When one N2 molecule in amorphous La2Si2O7 is calculated with r²SCAN+rVV10 (remark: not checked against measurements; a learned potential made the glass; in some cells a lower path may be missing, or what the saddle joins is unconfirmed, or the top is approximate, as no saddle converged, or a lower site may be missing, or the barrier is only a lower bound for its path, or one of the path's saddles is unconfirmed, so the barrier may be too low), the 5-cell median of the bottleneck energy on the easiest diffusion path through the glass, relative to the most stable site is 1.94 eV and the activation energy for diffusion with ZPE correction (peak of the most favourable route through the glass, measured from the lowest-energy site, median across 5 cells) is 1.95 eV.